Computed values

1. Ga2Se3 [I41md], (110) surface, ending in half a plane of Ga2Se2 over Se: r²SCAN+rVV10 mean in-plane tensile surface stress 0.0 N/m
2. Ho3Pt [No. 62], (100) face, terminated by Ho over Pt: DFT-r2SCAN surface energy per unit area 1.23 J/m2
3. thallous fluoride [No. 129]: r²SCAN+rVV10 E_exfol 20.6 meV Å⁻², E_exf per atom 68 meV atom⁻¹, monolayer ionization energy 6.11 eV
4. beta-Si3N4 [P63/m], vacancy of Si next to interstitial O: PBE0 (remark: v_Si–O_i(-4) may not be converged; the host may rearrange around v_Si–O_i(-5); v_Si–O_i(-5) may not be converged; v_Si–O_i can rearrange into a lower defect) transition level ε(5-/4-) measured from the VBM 4.50 eV